Computed values

Compound & Space group & System & Functional & Result \\
\hline
A15 Nb$_{3}$Au & - & under uniaxial strain of -3% in the [111] direction & PET-OMAD-S (machine-learned potential) & energy relative to the unstrained cell 5.032 meV/atom; uniaxial stress, positive in tension -3.040 GPa \\
RuFe & Pm-3m & - & GGA-PBE & elastic Debye temperature 433.1 K \\